Calculated properties

r2SCAN predicts that In₃AlNAs₃ [No. 156] (remark: doubtful: the k-mesh, or the interpolation on it, may be too coarse) has a minimum first-shell coordination distance d_min of In of 2.165 Å.